Relaxed structures from a DFT study of these cases:
- trichloro(cyclopentadienyl)hafnium adsorbed on a full inhibitor layer of aniline (bound by aniline + OH* → C6H6N* + H2O; 4.2 per nm²) on amorphous HfO2 with 6.7 OH per nm²
- the reaction [C6H6N]* + HfCpCl3 → Cl* + [C6H6N]Hf(C5H5)Cl2 (HfCpCl3 = trichloro(cyclopentadienyl)hafnium) at a full inhibitor layer of aniline (bound by aniline + OH* → C6H6N* + H2O; 4.2 per nm²) on amorphous HfO2 with 6.7 OH per nm²
- the reaction O-H* + HfCpCl3 → O-Hf(C5H5)Cl2* + HCl (HfCpCl3 = trichloro(cyclopentadienyl)hafnium) at a full inhibitor layer of aniline (bound by aniline + OH* → C6H6N* + H2O; 4.2 per nm²) on amorphous HfO2 with 6.7 OH per nm²
- the reaction O-H* + HfCpCl3 → O-HfCl3* + CpH (HfCpCl3 = trichloro(cyclopentadienyl)hafnium) at a full inhibitor layer of aniline (bound by aniline + OH* → C6H6N* + H2O; 4.2 per nm²) on amorphous HfO2 with 6.7 OH per nm²
- trichloro(cyclopentadienyl)hafnium adsorbed on a full inhibitor layer of aniline (bound by aniline + OH* → C6H6N* + H2O; 4.2 per nm²), less one molecule per cell, on amorphous HfO2 with 6.7 OH per nm²
- the reaction [C6H6N]* + HfCpCl3 → Cl* + [C6H6N]Hf(C5H5)Cl2 (HfCpCl3 = trichloro(cyclopentadienyl)hafnium) at a full inhibitor layer of aniline (bound by aniline + OH* → C6H6N* + H2O; 4.2 per nm²), less one molecule per cell, on amorphous HfO2 with 6.7 OH per nm²
- the reaction O-H* + HfCpCl3 → O-Hf(C5H5)Cl2* + HCl (HfCpCl3 = trichloro(cyclopentadienyl)hafnium) at a full inhibitor layer of aniline (bound by aniline + OH* → C6H6N* + H2O; 4.2 per nm²), less one molecule per cell, on amorphous HfO2 with 6.7 OH per nm²
- the reaction O-H* + HfCpCl3 → O-HfCl3* + CpH (HfCpCl3 = trichloro(cyclopentadienyl)hafnium) at a full inhibitor layer of aniline (bound by aniline + OH* → C6H6N* + H2O; 4.2 per nm²), less one molecule per cell, on amorphous HfO2 with 6.7 OH per nm²

They can include metastable forms and reference structures, such as a clean host or a free molecule. Learned potentials proposed many of the starting structures, and made any amorphous part.

A slab (C24Cl3H33Hf29N4O59), relaxed in r2SCAN+rVV10 with the first 49 atoms held:
152
Lattice="11.0452 0 0 -0.3012 10.8186 0 0 0 32.5" pbc="T T F"
H 3.936 6.808 6
O 4.147 7.473 6.655
H 0.503 1.544 7.021
H 2.618 3.776 7.005
O 1.034 0.885 7.479
O 1.971 3.436 7.627
H 6.892 8.544 7.691
O 1.544 9.102 7.869
O 9.528 8.735 8.066
Hf 3.057 7.979 8.209
H 4.377 10.627 8.22
O 2.018 6.307 8.3
O 4.565 9.685 8.312
O 6.901 8.257 8.61
Hf -0.088 9.996 8.559
O 10.165 4.413 8.75
Hf 2.333 1.742 8.914
O 4.261 1.958 8.916
Hf 1.026 4.792 8.981
H 6.879 6.044 8.958
O 9.872 0.572 9.287
O 6.962 5.309 9.578
O 7.571 2.533 9.751
Hf 8.725 8.243 9.782
O 1.72 0.124 9.932
Hf 5.617 9.168 10.042
O 1.548 3.061 10.13
Hf 8.717 4.309 10.109
O 3.958 7.954 10.117
Hf 5.618 2.347 10.356
O 9.403 6.454 10.389
O 10.53 9.066 10.431
O 5.564 0.263 10.567
Hf 8.797 1.012 10.78
O 7.66 9.826 10.836
O 0.983 5.385 10.872
O 5.046 4.194 10.951
O 6.887 7.56 10.973
O 9.74 2.813 11.216
Hf 6.206 5.764 11.69
O 1.466 8.172 11.661
Hf 0.733 10.249 11.7
Hf -0.152 6.857 11.828
Hf 0.517 3.438 11.92
O 7.726 4.499 11.956
O 4.279 2.079 12.061
O 6.846 1.814 12.203
Hf 3.387 7.977 12.179
O 5.192 9.052 12.168
O 9.947 0.183 12.25
O 0.994 1.503 12.346
O 4.148 6.13 12.366
O 2.785 10.184 12.545
Hf 5.171 0.312 12.647
O 10.288 5.055 12.615
Hf 4.025 3.947 12.788
O 9.403 8.085 12.789
Hf 7.361 8.69 12.772
O 2.054 4.115 13.252
O 6.731 6.889 13.483
O 6.668 10.459 13.536
Hf 7.423 3.163 13.609
O 5.787 4.383 13.566
O 0.387 9.909 13.686
Hf 10.701 1.043 13.959
O 0.436 6.84 13.966
O -0.057 3.135 14.164
O 8.804 1.738 14.278
O 3 8.132 14.271
O 4.409 0.217 14.529
Hf 10.303 5.107 14.587
O 3.863 3.01 14.713
Hf 10.096 8.622 14.732
Hf 2.239 10.116 14.704
O 8.366 4.671 14.785
O 7.944 8.742 14.847
O 1.555 1.148 14.992
O 6.458 1.985 15.032
Hf 1.857 3.12 15.102
Hf 7.848 0.173 15.198
H 5.697 4.793 15.214
Hf 7.466 6.57 15.367
O 9.576 10.544 15.375
Hf 1.863 7.015 15.497
O 9.502 6.794 15.597
O 0.93 8.783 15.791
O 0.917 5.028 15.923
Hf 4.76 1.579 16.008
O 5.953 5.184 16.089
O 3.326 5.949 16.305
O 6.443 0.136 16.697
N 3.185 10.575 16.781
O 2.951 2.689 16.857
H 3.994 9.955 16.857
N 6.854 7.473 17.136
Cl 10.928 2.781 17.253
H 0.905 0.152 17.379
H 5.887 7.26 17.365
Hf 4.357 4.756 17.507
H 6.238 10.435 17.518
H 2.484 2.279 17.604
H 7.887 2.55 17.556
H 9.443 7.877 17.677
N 5.206 2.652 17.953
Hf 0.953 4.883 18.104
Cl 1.139 7.29 18.095
C 7.375 8.284 18.121
C 2.623 10.732 18.074
C 1.563 0.178 18.239
C 8.759 8.428 18.31
H 4.364 2.403 18.477
C 7.585 2.516 18.599
O 2.684 4.516 18.68
H 6.348 5.591 18.806
C 6.235 2.583 18.932
H 5.453 8.768 18.945
N 5.35 5.729 18.976
C 6.521 8.947 19.024
H 4.507 10.572 19.106
C 3.441 10.731 19.215
H 9.578 2.361 19.347
C 9.253 9.158 19.379
C 1.052 0.463 19.503
H 10.324 9.193 19.529
H -0.003 0.686 19.601
C 8.534 2.422 19.61
H 3.14 6.871 19.92
Cl 10.599 4.964 19.984
C 7.027 9.7 20.075
C 5.176 6.268 20.25
C 5.865 2.588 20.284
C 8.399 9.81 20.264
C 3.217 0.149 20.475
H 4.815 2.685 20.541
C 1.865 0.438 20.627
C 3.962 6.852 20.625
H 6.343 10.183 20.766
C 8.165 2.419 20.948
H 7.186 5.826 20.879
H 8.794 10.378 21.096
C 6.238 6.272 21.165
H 3.875 0.128 21.336
C 6.821 2.509 21.283
H 1.454 0.642 21.608
H 8.924 2.364 21.719
C 3.819 7.427 21.879
H 2.871 7.881 22.146
H 6.511 2.534 22.322
C 6.086 6.853 22.414
C 4.877 7.435 22.782
H 6.924 6.855 23.102
H 4.762 7.889 23.759

A slab (C24H34Hf28N4O59), relaxed in r2SCAN+rVV10 with the first 49 atoms held:
149
Lattice="11.0452 0 0 -0.3012 10.8186 0 0 0 30" pbc="T T F"
H 3.936 6.808 6
O 4.147 7.473 6.655
H 0.503 1.544 7.021
H 2.618 3.776 7.005
O 1.034 0.885 7.479
O 1.971 3.436 7.627
H 6.892 8.544 7.691
O 1.544 9.102 7.87
O 9.528 8.735 8.066
Hf 3.057 7.979 8.209
H 4.377 10.627 8.22
O 2.018 6.307 8.3
O 4.565 9.685 8.312
O 6.901 8.257 8.61
Hf -0.088 9.996 8.559
O 10.165 4.413 8.75
Hf 2.333 1.742 8.914
O 4.261 1.958 8.916
Hf 1.026 4.792 8.981
H 6.879 6.044 8.958
O 9.872 0.572 9.287
O 6.962 5.309 9.578
O 7.571 2.533 9.751
Hf 8.725 8.243 9.782
O 1.72 0.124 9.932
Hf 5.617 9.168 10.042
O 1.548 3.061 10.13
Hf 8.717 4.309 10.109
O 3.958 7.954 10.117
Hf 5.618 2.347 10.356
O 9.403 6.454 10.389
O 10.53 9.066 10.431
O 5.564 0.263 10.567
Hf 8.797 1.012 10.78
O 7.66 9.826 10.836
O 0.983 5.385 10.872
O 5.046 4.194 10.951
O 6.887 7.56 10.973
O 9.74 2.813 11.216
Hf 6.206 5.764 11.69
O 1.466 8.172 11.661
Hf 0.733 10.249 11.7
Hf -0.152 6.857 11.828
Hf 0.517 3.438 11.92
O 7.726 4.499 11.956
O 4.279 2.079 12.061
O 6.846 1.814 12.203
Hf 3.387 7.977 12.179
O 5.192 9.052 12.168
O 9.956 0.184 12.264
O 0.994 1.482 12.347
O 4.174 6.114 12.337
O 2.793 10.181 12.538
Hf 5.162 0.298 12.641
O 10.283 5.031 12.581
Hf 4.043 3.984 12.797
O 9.396 8.104 12.796
Hf 7.372 8.684 12.763
O 2.087 3.936 13.151
O 6.741 6.876 13.472
O 6.694 10.45 13.525
Hf 7.483 3.132 13.585
O 5.796 4.294 13.625
O 0.436 9.909 13.72
O 0.391 6.854 13.892
Hf 10.782 1.067 13.986
O -0.058 3.149 14.201
O 3.002 8.122 14.245
O 8.855 1.739 14.296
O 4.423 0.117 14.531
Hf 10.237 5.132 14.564
Hf 10.148 8.611 14.748
O 8.292 4.683 14.826
Hf 2.23 10.094 14.755
H 5.756 4.927 14.943
O 7.92 8.731 14.889
O 6.516 1.89 15
O 1.584 1.225 15.092
O 3.888 2.884 15.114
Hf 1.87 3.347 15.128
O 3.188 5.255 15.055
Hf 7.914 0.138 15.182
Hf 7.492 6.647 15.39
Hf 1.89 6.824 15.354
O 9.621 10.527 15.358
O 9.504 6.813 15.577
O 0.741 5.027 15.821
O 0.944 8.621 15.845
O 5.847 5.367 15.875
Hf 4.906 1.412 16.012
O 6.563 0.103 16.749
H 7.458 3.402 16.807
Hf 4.153 4.812 16.848
H 3.924 9.741 16.808
N 3.232 10.496 16.813
O 2.42 3.584 17.213
O 2.898 6.57 17.168
N 7.023 7.308 17.332
H 9.511 8.305 17.355
H 6.33 10.36 17.543
H 1.636 1.328 17.637
H 1.708 4.071 17.647
N 5.034 2.806 17.748
H 6.142 6.967 17.71
C 7.427 3.288 17.883
H 2.851 7.033 18.012
C 8.808 8.833 17.988
H 9.481 3.831 18.13
C 7.503 8.329 18.125
C 2.64 10.514 18.093
C 1.979 0.658 18.412
H 4.266 2.611 18.395
C 6.224 2.942 18.508
C 8.567 3.534 18.637
H 10.258 10.278 18.577
C 9.243 9.927 18.722
N 4.762 5.504 18.757
H 5.741 5.282 18.928
H 3.767 8.851 18.854
C 6.688 8.939 19.104
C 3.029 9.612 19.09
H 5.705 8.521 19.295
H 2.141 5.534 19.364
C 8.407 10.551 19.642
C 1.475 0.749 19.703
C 7.133 10.028 19.844
H 0.734 1.51 19.929
C 6.205 2.822 19.902
C 8.537 3.439 20.024
C 4.19 5.907 19.95
H 9.042 0.6 20.195
C 2.796 5.881 20.156
H 5.274 2.567 20.401
C 2.515 9.699 20.376
C 7.349 3.07 20.648
H 9.421 3.654 20.612
H 6.468 10.477 20.574
C 1.59 10.687 20.695
H 6.069 6.339 20.905
C 4.991 6.315 21.035
H 2.841 8.987 21.125
C 2.242 6.238 21.378
H 1.165 6.203 21.499
H 7.304 2.991 21.729
H 1.192 10.761 21.7
C 4.43 6.657 22.254
C 3.05 6.627 22.44
H 5.081 6.952 23.07
H 2.615 6.896 23.394

A slab (C29Cl2H38Hf29N4O59), relaxed in r2SCAN+rVV10 with the first 49 atoms held:
161
Lattice="11.0452 0 0 -0.3012 10.8186 0 0 0 32.5" pbc="T T F"
H 3.936 6.808 6
O 4.147 7.473 6.655
H 0.503 1.544 7.021
H 2.618 3.776 7.005
O 1.034 0.885 7.479
O 1.971 3.436 7.627
H 6.892 8.544 7.691
O 1.544 9.102 7.869
O 9.528 8.735 8.066
Hf 3.057 7.979 8.209
H 4.377 10.627 8.22
O 2.018 6.307 8.3
O 4.565 9.685 8.312
O 6.901 8.257 8.61
Hf -0.088 9.996 8.559
O 10.165 4.413 8.75
Hf 2.333 1.742 8.914
O 4.261 1.958 8.916
Hf 1.026 4.792 8.981
H 6.879 6.044 8.958
O 9.872 0.572 9.287
O 6.962 5.309 9.578
O 7.571 2.533 9.751
Hf 8.725 8.243 9.782
O 1.72 0.124 9.932
Hf 5.617 9.168 10.042
O 1.548 3.061 10.13
Hf 8.717 4.309 10.109
O 3.958 7.954 10.117
Hf 5.618 2.347 10.356
O 9.403 6.454 10.389
O 10.53 9.066 10.431
O 5.564 0.263 10.567
Hf 8.797 1.012 10.78
O 7.66 9.826 10.836
O 0.983 5.385 10.872
O 5.046 4.194 10.951
O 6.887 7.56 10.973
O 9.74 2.813 11.216
Hf 6.206 5.764 11.69
O 1.466 8.172 11.661
Hf 0.733 10.249 11.7
Hf -0.152 6.857 11.828
Hf 0.517 3.438 11.92
O 7.726 4.499 11.956
O 4.279 2.079 12.061
O 6.846 1.814 12.203
Hf 3.387 7.977 12.179
O 5.192 9.052 12.168
O 9.922 0.161 12.28
O 0.949 1.45 12.33
O 4.158 6.116 12.3
O 2.81 10.17 12.545
Hf 5.147 0.311 12.649
O 10.317 5.012 12.627
Hf 4.004 4.047 12.714
O 9.409 8.076 12.785
Hf 7.368 8.705 12.754
O 2.128 3.628 13.143
O 6.705 6.906 13.445
Hf 7.433 3.115 13.637
O 5.715 4.225 13.626
O 6.657 10.454 13.56
O 0.447 9.913 13.712
O 0.407 6.785 13.932
Hf 10.786 1.068 13.989
O 8.865 1.754 14.242
O 3.067 8.122 14.239
O -0.012 3.159 14.271
O 4.37 0.301 14.532
Hf 10.221 5.093 14.631
O 8.244 4.791 14.659
Hf 10.184 8.577 14.722
Hf 2.26 10.102 14.728
O 3.085 5.13 14.824
H 5.737 4.99 14.854
O 7.946 8.736 14.854
O 1.637 1.22 15.108
Hf 1.943 3.301 15.15
Hf 7.935 0.164 15.182
O 6.578 1.906 15.185
O 9.641 10.525 15.341
Hf 7.495 6.709 15.362
Hf 2.007 6.865 15.4
O 9.518 6.814 15.621
O 3.931 2.932 15.662
O 5.814 5.489 15.75
O 0.943 8.606 15.801
O 0.755 4.991 16.043
Hf 4.942 1.267 16.227
H 4.139 9.514 16.474
Hf 4.135 4.931 16.732
N 3.335 10.113 16.683
O 6.303 10.761 16.748
O 3.084 6.541 17.028
H 9.11 8.972 17.011
Cl 9.429 3.538 17.101
N 7.016 7.329 17.33
O 2.331 3.742 17.467
H 6.429 10.203 17.53
H 0.251 7.559 17.725
H 6.239 6.823 17.751
H 1.341 0 17.855
H 7.047 2.395 18.006
H 2.77 3.012 17.955
C 8.601 9.083 17.953
C 2.92 9.791 17.992
Hf 0.402 4.446 18.087
H 6.277 4.724 18.244
C 7.504 8.256 18.242
N 4.506 1.643 18.275
H 8.99 6.344 18.395
H 4.695 8.681 18.43
N 5.293 4.863 18.469
C 0.112 6.838 18.518
C 1.709 10.261 18.502
H 3.679 1.181 18.649
H 9.91 10.651 18.57
C 3.766 9.065 18.835
C 9.937 6.23 18.899
C 9.078 10.018 18.858
C 6.744 2.203 19.032
C 5.427 1.803 19.307
Cl 0.571 2.456 19.44
C 1.124 6.386 19.404
H 2.163 6.672 19.359
C 6.93 8.403 19.519
H 8.684 2.647 19.801
C 5.172 5.014 19.845
H 6.105 7.76 19.796
C 1.379 10.03 19.835
H 3.095 4.472 19.915
C 10.193 5.4 20.012
C 7.667 2.366 20.051
C 8.5 10.142 20.113
H 7.237 5.511 20.152
C 3.436 8.842 20.161
H 0.44 10.405 20.222
C 0.523 5.504 20.329
C 7.423 9.323 20.433
C 3.944 4.818 20.492
H 9.476 4.762 20.509
C 5.081 1.561 20.644
C 6.276 5.369 20.635
C 2.237 9.331 20.672
H 9.166 0.055 20.82
H 4.11 8.278 20.798
H 4.068 1.242 20.874
H 1.027 4.963 21.113
C 7.305 2.146 21.376
H 6.946 9.407 21.403
C 6.007 1.738 21.661
H 1.969 9.158 21.707
C 3.823 5.004 21.86
C 6.15 5.556 22.001
H 8.026 2.287 22.173
H 2.87 4.828 22.345
C 4.921 5.381 22.627
H 7.022 5.837 22.582
H 5.706 1.561 22.688
H 4.823 5.518 23.697

A slab (C18ClH28Hf28N3O59), relaxed in r2SCAN+rVV10 with the first 49 atoms held:
137
Lattice="11.0452 0 0 -0.3012 10.8186 0 0 0 32.5" pbc="T T F"
H 3.936 6.808 6
O 4.147 7.473 6.655
H 0.503 1.544 7.021
H 2.618 3.776 7.005
O 1.034 0.885 7.479
O 1.971 3.436 7.627
H 6.892 8.544 7.691
O 1.544 9.102 7.869
O 9.528 8.735 8.066
Hf 3.057 7.979 8.209
H 4.377 10.627 8.22
O 2.018 6.307 8.3
O 4.565 9.685 8.312
O 6.901 8.257 8.61
Hf -0.088 9.996 8.559
O 10.165 4.413 8.75
Hf 2.333 1.742 8.914
O 4.261 1.958 8.916
Hf 1.026 4.792 8.981
H 6.879 6.044 8.958
O 9.872 0.572 9.287
O 6.962 5.309 9.578
O 7.571 2.533 9.751
Hf 8.725 8.243 9.782
O 1.72 0.124 9.932
Hf 5.617 9.168 10.042
O 1.548 3.061 10.13
Hf 8.717 4.309 10.109
O 3.958 7.954 10.117
Hf 5.618 2.347 10.356
O 9.403 6.454 10.389
O 10.53 9.066 10.431
O 5.564 0.263 10.567
Hf 8.797 1.012 10.78
O 7.66 9.826 10.836
O 0.983 5.385 10.872
O 5.046 4.194 10.951
O 6.887 7.56 10.973
O 9.74 2.813 11.216
Hf 6.206 5.764 11.69
O 1.466 8.172 11.661
Hf 0.733 10.249 11.7
Hf -0.152 6.857 11.828
Hf 0.517 3.438 11.92
O 7.726 4.499 11.956
O 4.279 2.079 12.061
O 6.846 1.814 12.203
Hf 3.387 7.977 12.179
O 5.192 9.052 12.168
O 9.968 0.187 12.261
O 1.003 1.494 12.353
O 4.176 6.125 12.354
Hf 5.157 0.297 12.648
O 10.281 5.037 12.588
O 2.79 10.19 12.555
Hf 4.044 3.951 12.816
O 9.395 8.111 12.798
Hf 7.369 8.689 12.762
O 2.071 4.033 13.151
O 6.745 6.888 13.478
O 6.7 10.459 13.518
Hf 7.481 3.153 13.569
O 5.806 4.336 13.617
O 0.438 9.913 13.729
O 0.381 6.873 13.903
Hf 10.775 1.07 13.986
O -0.052 3.153 14.2
O 2.986 8.106 14.248
O 8.849 1.753 14.299
O 4.457 0.045 14.562
Hf 10.239 5.148 14.57
Hf 10.135 8.617 14.744
O 3.869 2.813 14.796
O 8.289 4.705 14.816
Hf 2.231 10.09 14.771
O 7.92 8.744 14.893
O 6.494 1.905 14.954
H 5.716 4.954 14.979
O 1.576 1.228 15.081
Hf 1.871 3.35 15.098
Hf 7.894 0.159 15.182
O 3.202 5.215 15.191
Hf 7.481 6.662 15.393
Hf 1.879 6.833 15.372
O 9.613 10.539 15.371
O 9.496 6.829 15.593
O 0.758 5.035 15.806
Hf 4.853 1.502 15.924
O 5.815 5.393 15.906
O 0.945 8.623 15.862
H 7.576 3.503 16.601
O 6.513 0.159 16.727
N 3.122 10.675 16.848
Hf 4.141 4.904 16.951
H 3.869 10.005 17.044
O 2.596 3.454 17.124
O 2.957 6.701 17.174
H 0.916 0.702 17.258
N 6.951 7.355 17.306
H 9.425 8.342 17.429
H 6.278 10.409 17.513
N 5.174 2.944 17.658
C 7.597 3.35 17.669
H 6.114 6.949 17.71
H 9.687 3.797 17.821
H 2.234 2.962 17.873
H 2.898 7.121 18.036
C 2.854 0.265 18.072
C 1.543 0.756 18.139
C 7.394 8.364 18.131
C 8.71 8.85 18.066
C 6.419 3.037 18.347
H 4.49 2.659 18.362
C 8.787 3.522 18.366
H 10.168 10.205 18.814
C 9.138 9.882 18.884
C 6.537 8.956 19.087
C 3.623 0.286 19.248
Cl 4.608 5.629 19.246
H 5.532 8.558 19.197
H 4.338 10.722 19.22
C 1.055 1.315 19.317
H 0.038 1.694 19.336
C 6.471 2.865 19.733
C 8.828 3.378 19.747
C 8.279 10.471 19.805
C 6.98 9.986 19.909
H 5.558 2.638 20.274
H 9.749 3.543 20.293
H 8.917 0.463 20.437
C 3.121 0.824 20.425
C 7.661 3.038 20.423
C 1.839 1.363 20.465
H 6.301 10.415 20.639
H 3.741 0.83 21.314
H 1.452 1.797 21.379
H 7.671 2.925 21.501

A molecule (C11Cl2H11HfN), relaxed in r2SCAN+rVV10:
26
C11Cl2H11HfN
N 1.475 -0.362 0.012
C 1.229 1.002 0.129
C 1.787 1.766 1.163
C 1.504 3.119 1.271
C 0.656 3.741 0.362
C 0.108 2.993 -0.674
C 0.396 1.642 -0.798
H 2.277 -0.643 0.57
H 2.44 1.286 1.884
H 1.946 3.691 2.079
H 0.434 4.797 0.452
H -0.536 3.468 -1.405
H 0.01 1.075 -1.64
Hf 0.4 -1.947 -0.677
C -1.464 -0.995 0.647
C -1.925 -1.083 -0.686
C -2.023 -2.455 -1.03
C -1.62 -3.213 0.089
C -1.264 -2.313 1.124
H -1.264 -0.082 1.188
H -2.15 -0.251 -1.336
H -2.324 -2.845 -1.99
H -1.55 -4.289 0.139
H -0.886 -2.586 2.098
Cl 1.752 -3.719 0.047
Cl 0.591 -1.797 -3.019
